Simulation summary

Calculations on Ru substituting for Zr (Ru<sub>Zr</sub>) in monoclinic ZrO<sub>2</sub> (charge +1, spin 3/2, about C1 symmetry, nucleus: Zr with 7 O at 2.05 to 2.33 Å, 3.37 Å from the atom with the most spin) with HSE (remark: hardly checked against measurements for such a metal; the isotropic part is numerically unsure by about 3 MHz; the isotropic part lacks core polarization) yield an isotropic ⁹¹Zr HFCC of -4.58 MHz.